{"compound": "Rh2ZnSn2", "space_group": "P4/mbm", "method": "DFT (r2SCAN)", "remark": "metallic, and in good metals electrons carry most of the heat", "ratio of bulk modulus to shear modulus": 3.38, "longitudinal speed of sound [km s⁻¹]": 4.55, "speed of sound (transverse waves) [km s⁻¹]": 2.09, "average acoustic velocity [km s⁻¹]": 2.36, "Debye temperature θD [K]": 271, "amorphous limit of the lattice thermal conductivity [W/m-K]": 0.72}
{"compound": "LaBO3", "space_group": "Cmcm", "method": "DFT (r2SCAN)", "ratio of bulk modulus to shear modulus": 1.97, "longitudinal speed of sound [km s⁻¹]": 6.91, "speed of sound (transverse waves) [km s⁻¹]": 3.80, "average acoustic velocity [km s⁻¹]": 4.23, "Debye temperature θD [K]": 541, "amorphous limit of the lattice thermal conductivity [W/m-K]": 1.5}
{"compound": "Rh3V13", "space_group": "Amm2", "method": "DFT (r2SCAN)", "remark": "metallic, and in good metals electrons carry most of the heat", "ratio of bulk modulus to shear modulus": 2.69, "longitudinal speed of sound [km s⁻¹]": 6.57, "speed of sound (transverse waves) [km s⁻¹]": 3.27, "average acoustic velocity [km s⁻¹]": 3.67, "Debye temperature θD [K]": 463, "amorphous limit of the lattice thermal conductivity [W/m-K]": 1.3}
{"compound": "Sc3Ni4As4", "space_group": "Immm", "method": "DFT (r2SCAN)", "remark": "metallic, and in good metals electrons carry most of the heat", "ratio of bulk modulus to shear modulus": 1.91, "longitudinal speed of sound [km s⁻¹]": 5.89, "speed of sound (transverse waves) [km s⁻¹]": 3.27, "average acoustic velocity [km s⁻¹]": 3.65, "Debye temperature θD [K]": 442, "amorphous limit of the lattice thermal conductivity [W/m-K]": 1.1}
{"compound": "AuBa2Rh", "space_group": "Amm2", "method": "DFT (r2SCAN)", "remark": "metallic, and in good metals electrons carry most of the heat", "ratio of bulk modulus to shear modulus": 2.28, "longitudinal speed of sound [km s⁻¹]": 2.52, "speed of sound (transverse waves) [km s⁻¹]": 1.32, "average acoustic velocity [km s⁻¹]": 1.48, "Debye temperature θD [K]": 141, "amorphous limit of the lattice thermal conductivity [W/m-K]": 0.29}
{"compound": "Ga5IrSc", "space_group": "P4/mmm", "method": "DFT (r2SCAN)", "remark": "metallic, and in good metals electrons carry most of the heat", "ratio of bulk modulus to shear modulus": 2.37, "longitudinal speed of sound [km s⁻¹]": 4.53, "speed of sound (transverse waves) [km s⁻¹]": 2.35, "average acoustic velocity [km s⁻¹]": 2.63, "Debye temperature θD [K]": 305, "amorphous limit of the lattice thermal conductivity [W/m-K]": 0.78}
{"compound": "Ga3NbPt12", "space_group": "P4/mmm", "method": "DFT (r2SCAN)", "remark": "metallic, and in good metals electrons carry most of the heat", "ratio of bulk modulus to shear modulus": 2.88, "longitudinal speed of sound [km s⁻¹]": 4.41, "speed of sound (transverse waves) [km s⁻¹]": 2.15, "average acoustic velocity [km s⁻¹]": 2.41, "Debye temperature θD [K]": 290, "amorphous limit of the lattice thermal conductivity [W/m-K]": 0.79}
{"compound": "Ge3O8Zn2", "space_group": "C2/m", "method": "DFT (r2SCAN)", "ratio of bulk modulus to shear modulus": 3.62, "longitudinal speed of sound [km s⁻¹]": 6.32, "speed of sound (transverse waves) [km s⁻¹]": 2.84, "average acoustic velocity [km s⁻¹]": 3.20, "Debye temperature θD [K]": 438, "amorphous limit of the lattice thermal conductivity [W/m-K]": 1.4}
{"compound": "infinite-layer LaNiO2", "method": "r2SCAN+U", "ratio of bulk modulus to shear modulus": 2.16, "longitudinal speed of sound [km s⁻¹]": 5.91, "speed of sound (transverse waves) [km s⁻¹]": 3.16, "average acoustic velocity [km s⁻¹]": 3.53, "Debye temperature θD [K]": 445, "amorphous limit of the lattice thermal conductivity [W/m-K]": 1.2}
{"compound": "Mg4Ag3", "space_group": "I4/mmm", "method": "DFT (r2SCAN)", "remark": "metallic, and in good metals electrons carry most of the heat", "ratio of bulk modulus to shear modulus": 2.04, "longitudinal speed of sound [km s⁻¹]": 4.41, "speed of sound (transverse waves) [km s⁻¹]": 2.40, "average acoustic velocity [km s⁻¹]": 2.68, "Debye temperature θD [K]": 301, "amorphous limit of the lattice thermal conductivity [W/m-K]": 0.73}
{"compound": "Ag2AsSnTe4", "space_group": "P2/m", "method": "r2SCAN+rVV10", "remark": "metallic, and in good metals electrons carry most of the heat", "ratio of bulk modulus to shear modulus": 2.29, "longitudinal speed of sound [km s⁻¹]": 3.66, "speed of sound (transverse waves) [km s⁻¹]": 1.92, "average acoustic velocity [km s⁻¹]": 2.15, "Debye temperature θD [K]": 216, "amorphous limit of the lattice thermal conductivity [W/m-K]": 0.47}
{"compound": "O5PW", "space_group": "P2_12_12_1", "method": "r2SCAN+U", "ratio of bulk modulus to shear modulus": 1.44, "longitudinal speed of sound [km s⁻¹]": 5.27, "speed of sound (transverse waves) [km s⁻¹]": 3.16, "average acoustic velocity [km s⁻¹]": 3.50, "Debye temperature θD [K]": 421, "amorphous limit of the lattice thermal conductivity [W/m-K]": 1.1}
{"compound": "H7Mg3Re", "space_group": "P6_3/mmc", "method": "DFT (r2SCAN)", "ratio of bulk modulus to shear modulus": 1.36, "longitudinal speed of sound [km s⁻¹]": 5.68, "speed of sound (transverse waves) [km s⁻¹]": 3.46, "average acoustic velocity [km s⁻¹]": 3.82, "Debye temperature θD [K]": 534, "amorphous limit of the lattice thermal conductivity [W/m-K]": 1.5}
{"compound": "Cs2Se3Sn", "space_group": "C2/m", "method": "r2SCAN+rVV10", "ratio of bulk modulus to shear modulus": 2.94, "longitudinal speed of sound [km s⁻¹]": 2.21, "speed of sound (transverse waves) [km s⁻¹]": 1.07, "average acoustic velocity [km s⁻¹]": 1.20, "Debye temperature θD [K]": 105, "amorphous limit of the lattice thermal conductivity [W/m-K]": 0.21}
{"compound": "InIr2U2", "space_group": "P4/mbm", "method": "DFT (r2SCAN)", "remark": "metallic, and in good metals electrons carry most of the heat", "ratio of bulk modulus to shear modulus": 3.20, "longitudinal speed of sound [km s⁻¹]": 3.55, "speed of sound (transverse waves) [km s⁻¹]": 1.67, "average acoustic velocity [km s⁻¹]": 1.87, "Debye temperature θD [K]": 202, "amorphous limit of the lattice thermal conductivity [W/m-K]": 0.50}
{"compound": "B6Mg2Ru", "space_group": "Pbam", "method": "DFT (r2SCAN)", "remark": "metallic, and in good metals electrons carry most of the heat", "ratio of bulk modulus to shear modulus": 1.45, "longitudinal speed of sound [km s⁻¹]": 9.44, "speed of sound (transverse waves) [km s⁻¹]": 5.66, "average acoustic velocity [km s⁻¹]": 6.27, "Debye temperature θD [K]": 886, "amorphous limit of the lattice thermal conductivity [W/m-K]": 2.6}
{"compound": "FeGaMnRu", "space_group": "Cm", "method": "DFT (r2SCAN)", "remark": "metallic, and in good metals electrons carry most of the heat", "ratio of bulk modulus to shear modulus": 2.77, "longitudinal speed of sound [km s⁻¹]": 5.21, "speed of sound (transverse waves) [km s⁻¹]": 2.57, "average acoustic velocity [km s⁻¹]": 2.89, "Debye temperature θD [K]": 364, "amorphous limit of the lattice thermal conductivity [W/m-K]": 1.0}
{"compound": "beta-Li2TiO3", "space_group": "C2/c", "method": "DFT (r2SCAN)", "ratio of bulk modulus to shear modulus": 1.50, "longitudinal speed of sound [km s⁻¹]": 8.08, "speed of sound (transverse waves) [km s⁻¹]": 4.81, "average acoustic velocity [km s⁻¹]": 5.32, "Debye temperature θD [K]": 768, "amorphous limit of the lattice thermal conductivity [W/m-K]": 2.3}
{"compound": "FePd6Ti", "space_group": "P4/mmm", "method": "DFT (r2SCAN)", "remark": "metallic, and in good metals electrons carry most of the heat", "ratio of bulk modulus to shear modulus": 2.36, "longitudinal speed of sound [km s⁻¹]": 5.32, "speed of sound (transverse waves) [km s⁻¹]": 2.77, "average acoustic velocity [km s⁻¹]": 3.10, "Debye temperature θD [K]": 378, "amorphous limit of the lattice thermal conductivity [W/m-K]": 1.0}
{"compound": "La2NiSb", "space_group": "Pnma", "method": "r2SCAN+rVV10", "remark": "metallic, and in good metals electrons carry most of the heat", "ratio of bulk modulus to shear modulus": 1.90, "longitudinal speed of sound [km s⁻¹]": 3.79, "speed of sound (transverse waves) [km s⁻¹]": 2.11, "average acoustic velocity [km s⁻¹]": 2.35, "Debye temperature θD [K]": 231, "amorphous limit of the lattice thermal conductivity [W/m-K]": 0.49}
{"compound": "Y6SiSe5", "space_group": "C2/m", "method": "DFT (r2SCAN)", "remark": "metallic, and in good metals electrons carry most of the heat", "ratio of bulk modulus to shear modulus": 1.68, "longitudinal speed of sound [km s⁻¹]": 5.05, "speed of sound (transverse waves) [km s⁻¹]": 2.91, "average acoustic velocity [km s⁻¹]": 3.23, "Debye temperature θD [K]": 332, "amorphous limit of the lattice thermal conductivity [W/m-K]": 0.72}
{"compound": "BaCrCuAs2", "space_group": "I-4m2", "method": "DFT (r2SCAN)", "remark": "metallic, and in good metals electrons carry most of the heat", "ratio of bulk modulus to shear modulus": 2.02, "longitudinal speed of sound [km s⁻¹]": 4.02, "speed of sound (transverse waves) [km s⁻¹]": 2.20, "average acoustic velocity [km s⁻¹]": 2.45, "Debye temperature θD [K]": 260, "amorphous limit of the lattice thermal conductivity [W/m-K]": 0.59}
{"compound": "Au2HfMg", "space_group": "Fm-3m", "method": "DFT (r2SCAN)", "remark": "metallic, and in good metals electrons carry most of the heat", "ratio of bulk modulus to shear modulus": 3.58, "longitudinal speed of sound [km s⁻¹]": 3.70, "speed of sound (transverse waves) [km s⁻¹]": 1.67, "average acoustic velocity [km s⁻¹]": 1.88, "Debye temperature θD [K]": 213, "amorphous limit of the lattice thermal conductivity [W/m-K]": 0.56}
{"compound": "Cu3Ge4Na2O12", "space_group": "P-1", "method": "DFT (r2SCAN)", "ratio of bulk modulus to shear modulus": 1.71, "longitudinal speed of sound [km s⁻¹]": 4.94, "speed of sound (transverse waves) [km s⁻¹]": 2.83, "average acoustic velocity [km s⁻¹]": 3.14, "Debye temperature θD [K]": 406, "amorphous limit of the lattice thermal conductivity [W/m-K]": 1.1}